{"formula": "K₃LaP₂S₈", "sg": "P2₁/c, no. 14", "xc": "r2SCAN+rVV10", "formation energy per atom [eV atom⁻¹]": -1.28}
{"formula": "GaIr₃Na₄S₈", "sg": "R3̄m, no. 166", "xc": "r2SCAN meta-GGA", "formation energy per atom [eV atom⁻¹]": -0.91}
{"formula": "Ac₃K₄O₈Pu", "sg": "R3̄m, no. 166", "xc": "r2SCAN+U", "formation energy per atom [eV atom⁻¹]": -2.82}
{"formula": "Zr8CO3", "sg": "C2/m", "xc": "r2SCAN meta-GGA", "formation energy per atom [eV atom⁻¹]": -1.62}
{"formula": "CaPdBi2", "sg": "Cmcm", "xc": "r2SCAN+rVV10", "formation energy per atom [eV atom⁻¹]": -0.56}
{"formula": "Cl₆KLiRh", "sg": "P312, no. 149", "xc": "r2SCAN+rVV10", "formation energy per atom [eV atom⁻¹]": -1.37}
{"formula": "B₄CeNi", "sg": "I4/mmm, no. 139", "xc": "r2SCAN meta-GGA", "formation energy per atom [eV atom⁻¹]": -0.61}
{"formula": "Bi₂Ga", "sg": "P6/mmm, no. 191", "xc": "r2SCAN+rVV10", "formation energy per atom [eV atom⁻¹]": 0.22}
{"formula": "VFeCoPt", "sg": "Pmmm", "xc": "r2SCAN meta-GGA", "formation energy per atom [eV atom⁻¹]": -0.32}
{"formula": "Ir₃Mn", "sg": "I4/mmm, no. 139", "xc": "r2SCAN meta-GGA", "formation energy per atom [eV atom⁻¹]": -0.24}
{"formula": "HfCuGe", "sg": "Pnma", "xc": "r2SCAN meta-GGA", "formation energy per atom [eV atom⁻¹]": -0.53}
{"formula": "Na2GaMoF8", "sg": "Cmmm", "xc": "r2SCAN+U", "formation energy per atom [eV atom⁻¹]": -2.92}
{"formula": "KUSi2O7", "sg": "P4/mbm", "xc": "r2SCAN+U", "formation energy per atom [eV atom⁻¹]": -3.18}
{"formula": "I₆InRb₂Sm", "sg": "R3, no. 146", "xc": "r2SCAN+rVV10", "formation energy per atom [eV atom⁻¹]": -1.42}
{"formula": "Sr2Cu4BiSb3", "sg": "P-4m2", "xc": "r2SCAN meta-GGA", "formation energy per atom [eV atom⁻¹]": -0.47}
{"formula": "Pt6InAl", "sg": "P4/mmm", "xc": "r2SCAN meta-GGA", "formation energy per atom [eV atom⁻¹]": -0.58}
{"formula": "vergasovaite (Cu₃MoO₉S)", "xc": "r2SCAN meta-GGA", "formation energy per atom [eV atom⁻¹]": -1.34}
{"formula": "Ir₃NiSi₂", "sg": "Pmc2₁, no. 26", "xc": "r2SCAN meta-GGA", "formation energy per atom [eV atom⁻¹]": -0.50}
{"formula": "BaCaN₃Ta", "sg": "Cmcm, no. 63", "xc": "r2SCAN meta-GGA", "formation energy per atom [eV atom⁻¹]": -1.39}
{"formula": "CoGeLa₂N", "sg": "P2₁/m, no. 11", "xc": "r2SCAN meta-GGA", "formation energy per atom [eV atom⁻¹]": -0.90}
{"formula": "Au₃Cs₄K₃O₂", "sg": "Immm, no. 71", "xc": "r2SCAN meta-GGA", "formation energy per atom [eV atom⁻¹]": -0.72}
{"formula": "C₁₇H₁₆HgO₂S₂", "sg": "P2₁, no. 4", "xc": "r2SCAN+rVV10", "formation energy per atom [eV atom⁻¹]": -0.07}
{"formula": "pectolite (Ca₂HNaO₉Si₃)", "xc": "r2SCAN meta-GGA", "formation energy per atom [eV atom⁻¹]": -2.94}
{"formula": "Br₃Np", "sg": "P6₃/m, no. 176", "experiment": "formation enthalpy -725 kJ/mol (hexagonal, 298 K)", "xc": "r2SCAN+rVV10", "formation energy per atom [eV atom⁻¹]": -1.95}